Relaxed structures from a DFT study of these cases:
- the reaction Ti(CH3COO)* + CH3COOH(g) → Ti(CH3COO)2* + H* (on O) at a top Ti atom (originally bonded to 5 O) on bare anatase TiO2(101)
- a top Ti atom (originally bonded to 5 O) carrying 1 CH3COO (the surface has 1 H on its O atoms) on bare anatase TiO2(101)
- a top Ti atom (originally bonded to 5 O) carrying 2 CH3COO (the surface has 2 H on its O atoms) on bare anatase TiO2(101)

They can include metastable forms and reference structures, such as a clean host or a free molecule. Learned potentials proposed many of the starting structures, and made any amorphous part.

A slab (C4H8O132Ti64), relaxed in r2SCAN+rVV10 with the first 48 atoms held:
208
Lattice="12.7285 0 0 -3.7716 12.1569 0 0 0 32.5" pbc="T T F"
O 11.499 0.903 6
O 6.255 2.423 6
O 1.01 3.942 6
O 8.494 5.462 6
O 3.249 6.982 6
O -1.995 8.501 6
O 5.488 10.021 6
O 0.244 11.54 6
O 8.688 0.63 6.66
O 3.443 2.15 6.66
O 10.927 3.67 6.66
O 5.682 5.189 6.66
O 0.438 6.709 6.66
O 7.922 8.229 6.66
O 2.677 9.748 6.66
O -2.568 11.268 6.66
Ti 2.732 0.33 6.878
Ti 10.216 1.849 6.878
Ti 4.971 3.369 6.878
Ti -0.273 4.889 6.878
Ti 7.211 6.408 6.878
Ti 1.966 7.928 6.878
Ti 9.45 9.448 6.878
Ti 4.205 10.967 6.878
Ti 12.449 0.203 7.408
O 1.151 1.494 7.402
Ti 7.205 1.722 7.408
O 8.635 3.014 7.402
Ti 1.96 3.242 7.408
O 3.39 4.533 7.402
Ti 9.444 4.762 7.408
O -1.854 6.053 7.402
Ti 4.199 6.281 7.408
O 5.63 7.573 7.402
Ti -1.045 7.801 7.408
O 0.385 9.092 7.402
Ti 6.439 9.32 7.408
O 7.869 10.612 7.402
Ti 1.194 10.84 7.408
O 2.624 12.132 7.402
O 10.98 1.286 8.378
O 5.735 2.806 8.378
O 0.491 4.326 8.378
O 7.974 5.845 8.378
O 2.73 7.365 8.378
O -2.515 8.884 8.378
O 4.969 10.404 8.378
O -0.276 11.924 8.378
O 7.546 1.468 9.449
O -3.708 12.11 9.449
O 2.302 2.988 9.452
O 9.789 4.513 9.45
O 4.541 6.028 9.461
O -0.698 7.548 9.46
O 6.782 9.07 9.451
O 1.54 10.583 9.455
Ti 11.385 0.996 10.32
Ti 6.128 2.514 10.309
Ti 0.897 4.034 10.322
Ti 8.378 5.552 10.318
Ti 3.155 7.043 10.308
Ti -2.094 8.575 10.318
Ti 5.373 10.103 10.322
Ti 0.128 11.623 10.301
O 4.697 1.221 10.381
O -0.549 2.75 10.378
O 6.94 4.262 10.387
O 1.696 5.784 10.385
O 9.179 7.306 10.383
O 3.932 8.821 10.378
O -1.311 10.344 10.382
O 6.167 11.866 10.375
O 2.374 0.592 10.93
O 9.855 2.116 10.933
O 4.612 3.628 10.926
O -0.628 5.155 10.94
O 6.855 6.674 10.929
O 1.607 8.192 10.939
O 9.09 9.714 10.929
O 3.847 11.227 10.939
Ti 8.434 0.815 10.981
Ti 3.178 2.338 10.997
Ti 10.672 3.865 10.991
Ti 0.193 6.901 11.029
Ti 7.668 8.425 10.992
Ti 2.431 9.914 11.002
Ti -2.831 11.454 10.989
Ti 5.446 5.368 11.051
O 12.233 0.364 11.842
O 6.986 1.878 11.842
O 1.749 3.405 11.846
O 9.23 4.923 11.844
O 6.22 9.478 11.847
O 0.985 10.995 11.84
O 3.982 6.448 11.856
O -1.254 7.959 11.85
O 8.757 0.571 12.955
O 3.514 2.105 12.964
O 11.003 3.622 12.955
O 5.755 5.129 12.96
O 0.524 6.66 12.992
O 7.988 8.178 12.958
O 2.753 9.681 12.991
O -2.504 11.217 12.954
Ti 1.291 10.763 13.734
Ti 12.574 0.134 13.807
Ti 7.288 1.653 13.759
Ti 2.078 3.169 13.814
Ti 9.559 4.684 13.797
Ti 4.338 6.158 13.782
Ti -0.9 7.702 13.81
Ti 6.555 9.235 13.814
O 5.886 0.34 13.87
O 0.648 1.871 13.864
O 8.147 3.369 13.876
O 2.889 4.911 13.892
O 10.378 6.427 13.873
O 5.111 7.949 13.89
O -0.121 9.469 13.866
O 7.359 10.988 13.867
O 11.053 1.238 14.415
O 5.809 2.737 14.426
O 0.565 4.274 14.423
O 8.062 5.789 14.428
O -2.443 8.837 14.413
O -0.213 11.872 14.394
Ti 4.35 1.464 14.498
Ti -0.873 2.998 14.484
O 2.813 7.304 14.506
Ti 8.859 7.554 14.48
Ti 3.628 9.024 14.545
O 5.048 10.348 14.456
Ti -1.653 10.582 14.479
Ti 5.853 12.097 14.462
Ti 6.667 4.473 14.622
Ti 1.382 6.027 14.594
O 8.176 0.992 15.342
O 10.436 4.035 15.345
O 5.211 5.548 15.32
O 7.42 8.589 15.346
O -3.058 11.642 15.345
O 2.942 2.516 15.355
O -0.057 7.101 15.369
O 2.135 10.135 15.353
O 4.697 1.15 16.441
O -0.495 2.715 16.431
O 9.239 7.309 16.42
O -1.257 10.32 16.431
O 6.237 11.886 16.436
O 6.968 4.218 16.466
O 1.664 5.686 16.503
O 3.948 8.886 16.532
Ti 8.408 0.867 17.246
Ti 2.454 9.926 17.176
Ti 5.538 5.208 17.265
O 8.534 10.145 17.343
O 1.805 0.998 17.395
Ti 3.253 2.29 17.406
O 9.302 2.504 17.41
Ti 10.712 3.827 17.357
O 4.089 3.988 17.419
O -1.165 5.561 17.393
Ti 0.29 6.815 17.393
O 6.31 7.078 17.401
Ti 7.754 8.381 17.391
O 1.085 8.594 17.404
Ti -2.72 11.431 17.389
O 3.28 11.635 17.365
O 3.936 6.459 17.605
Ti 9.995 6.731 17.918
Ti -0.513 9.735 17.936
Ti 7.009 11.242 17.878
Ti 5.462 0.616 17.951
Ti 0.227 2.179 17.952
Ti 4.805 8.025 18.02
O 6.975 1.833 18.076
O 9.277 4.945 18.084
Ti 2.53 5.202 18.12
O 12.252 0.331 18.182
O 1.778 3.368 18.19
O -1.211 7.943 18.17
O 6.289 9.465 18.152
O 1.03 10.942 18.19
Ti 7.796 3.656 18.409
O 4.18 1.566 18.822
O 11.646 3.11 18.799
O 6.381 4.7 18.831
O 8.698 7.693 18.792
O -1.802 10.708 18.8
O 9.354 0.001 18.851
O 1.187 6.194 18.857
O 3.435 9.319 18.911
H 4.953 11.671 19.457
O 3.547 5.413 19.908
O 4.818 7.275 19.885
O 8.386 3.213 20.056
C 3.262 9.873 20.107
H 9.208 2.74 20.229
C 4.428 6.167 20.398
O 3.843 10.895 20.43
H 1.679 8.463 20.458
C 2.312 9.156 21.013
H 5.976 5.161 21.361
H 1.728 9.877 21.582
C 5.099 5.743 21.663
H 2.906 8.577 21.725
H 5.44 6.605 22.231
H 4.447 5.102 22.25

A slab (C4H8O132Ti64), relaxed in r2SCAN+rVV10 with the first 48 atoms held:
208
Lattice="12.7285 0 0 -3.7716 12.1569 0 0 0 32.5" pbc="T T F"
O 11.499 0.903 6
O 6.255 2.423 6
O 1.01 3.942 6
O 8.494 5.462 6
O 3.249 6.982 6
O -1.995 8.501 6
O 5.488 10.021 6
O 0.244 11.54 6
O 8.688 0.63 6.66
O 3.443 2.15 6.66
O 10.927 3.67 6.66
O 5.682 5.189 6.66
O 0.438 6.709 6.66
O 7.922 8.229 6.66
O 2.677 9.748 6.66
O -2.568 11.268 6.66
Ti 2.732 0.33 6.878
Ti 10.216 1.849 6.878
Ti 4.971 3.369 6.878
Ti -0.273 4.889 6.878
Ti 7.211 6.408 6.878
Ti 1.966 7.928 6.878
Ti 9.45 9.448 6.878
Ti 4.205 10.967 6.878
Ti 12.449 0.203 7.408
O 1.151 1.494 7.402
Ti 7.205 1.722 7.408
O 8.635 3.014 7.402
Ti 1.96 3.242 7.408
O 3.39 4.533 7.402
Ti 9.444 4.762 7.408
O -1.854 6.053 7.402
Ti 4.199 6.281 7.408
O 5.63 7.573 7.402
Ti -1.045 7.801 7.408
O 0.385 9.092 7.402
Ti 6.439 9.32 7.408
O 7.869 10.612 7.402
Ti 1.194 10.84 7.408
O 2.624 12.132 7.402
O 10.98 1.286 8.378
O 5.735 2.806 8.378
O 0.491 4.326 8.378
O 7.974 5.845 8.378
O 2.73 7.365 8.378
O -2.515 8.884 8.378
O 4.969 10.404 8.378
O -0.276 11.924 8.378
O 7.545 1.467 9.449
O 2.301 2.986 9.45
O 9.787 4.513 9.448
O 4.54 6.028 9.462
O -0.702 7.548 9.456
O 6.785 9.073 9.455
O 1.542 10.588 9.454
O -3.704 12.106 9.462
Ti 11.4 0.983 10.32
Ti 6.125 2.516 10.307
Ti 0.891 4.033 10.32
Ti 8.377 5.554 10.317
Ti 3.154 7.046 10.307
Ti -2.098 8.58 10.315
Ti 5.375 10.105 10.324
Ti 0.122 11.623 10.299
O 4.697 1.221 10.385
O -0.55 2.746 10.378
O 6.934 4.266 10.383
O 1.696 5.784 10.382
O 9.178 7.307 10.386
O 3.932 8.823 10.374
O -1.313 10.345 10.385
O 6.17 11.865 10.378
O 2.375 0.59 10.938
O 9.855 2.113 10.93
O 4.61 3.628 10.931
O -0.63 5.154 10.938
O 6.854 6.677 10.928
O 1.607 8.195 10.924
O 9.092 9.713 10.943
O 3.848 11.228 10.943
Ti 8.439 0.819 10.978
Ti 3.175 2.34 10.994
Ti 10.668 3.858 10.987
Ti 0.196 6.9 11.017
Ti 7.665 8.426 10.997
Ti 2.433 9.916 10.997
Ti -2.826 11.451 11.031
Ti 5.444 5.371 11.051
O 6.995 1.888 11.837
O 1.743 3.404 11.84
O 9.222 4.915 11.841
O -1.251 7.968 11.846
O 0.977 10.981 11.839
O 12.233 0.359 11.853
O 3.98 6.46 11.858
O 6.215 9.476 11.851
O 10.994 3.617 12.949
O 8.752 0.574 12.963
O 3.498 2.102 12.959
O 5.755 5.147 12.959
O 0.537 6.678 12.971
O 7.983 8.178 12.965
O 2.753 9.667 12.992
O -2.496 11.215 12.997
Ti 7.278 1.658 13.748
Ti 1.273 10.77 13.73
Ti 12.594 0.114 13.819
O 5.861 0.36 13.832
Ti 2.062 3.172 13.81
Ti 9.556 4.685 13.792
Ti 4.33 6.177 13.784
Ti -0.915 7.709 13.791
Ti 6.548 9.233 13.822
O 0.64 1.866 13.862
O 8.146 3.366 13.884
O 2.883 4.921 13.876
O 10.362 6.434 13.851
O 5.106 7.956 13.909
O -0.114 9.465 13.914
O 7.353 10.992 13.873
O 11.044 1.238 14.426
O 5.8 2.753 14.394
O 0.555 4.273 14.399
O 8.059 5.79 14.428
O -2.443 8.836 14.426
O -0.212 11.868 14.442
Ti 4.345 1.474 14.484
Ti -0.882 2.989 14.475
O 2.811 7.318 14.539
Ti 8.854 7.554 14.482
O 5.049 10.347 14.474
Ti 5.859 12.103 14.465
Ti 6.66 4.478 14.609
Ti 1.377 6.026 14.562
Ti 3.612 9.054 14.554
Ti -1.643 10.571 14.592
O 10.436 4.037 15.338
O 5.199 5.545 15.314
O -0.1 7.04 15.332
O 2.188 10.212 15.323
O 8.137 0.968 15.353
O 2.916 2.522 15.351
O 7.42 8.602 15.353
O -3.072 11.65 15.378
O 4.728 1.247 16.411
O -0.493 2.715 16.426
O 9.219 7.309 16.427
O 6.225 11.888 16.45
O 6.959 4.224 16.459
O 1.643 5.674 16.475
O -1.31 10.298 16.519
O 3.918 8.952 16.636
Ti 8.406 0.872 17.23
O 0.987 8.622 17.187
Ti 2.348 9.959 17.169
Ti 10.718 3.823 17.346
Ti 5.519 5.198 17.252
Ti 0.259 6.842 17.333
O 1.813 0.99 17.422
Ti 3.24 2.304 17.396
O 9.314 2.497 17.402
O 4.076 4.002 17.413
O -1.178 5.557 17.378
O 6.282 7.095 17.372
Ti 7.75 8.384 17.399
O 8.529 10.138 17.367
Ti -2.677 11.404 17.416
O 3.315 11.621 17.515
O 3.921 6.466 17.587
Ti 5.468 0.662 17.909
Ti 0.224 2.174 17.948
Ti 9.984 6.719 17.919
Ti 7.038 11.248 17.875
O 6.983 1.868 18.045
Ti 4.812 8.017 18.006
O 0.942 11.049 17.961
O 9.274 4.937 18.079
Ti 2.5 5.228 18.084
Ti -0.496 9.702 18.14
O 12.241 0.338 18.186
O 1.767 3.381 18.18
O -1.237 7.916 18.176
O 6.264 9.477 18.188
Ti 7.79 3.669 18.395
O 4.189 1.583 18.805
O 11.648 3.112 18.796
O 6.376 4.715 18.821
O 1.2 6.276 18.811
O 8.672 7.677 18.796
O 9.409 0.054 18.901
O -1.826 10.709 18.881
O 2.817 9.193 19.056
H 5.027 11.697 19.441
O 0.695 9.215 19.803
O 3.538 5.437 19.9
O 4.802 7.305 19.86
O 8.387 3.216 20.045
C 1.917 8.995 19.965
H 9.254 2.819 20.187
C 4.422 6.189 20.377
H 6.005 5.223 21.327
H 2.173 7.402 21.299
C 2.351 8.481 21.3
H 3.404 8.672 21.484
C 5.111 5.775 21.635
H 1.722 8.916 22.074
H 4.479 5.112 22.22
H 5.428 6.643 22.209
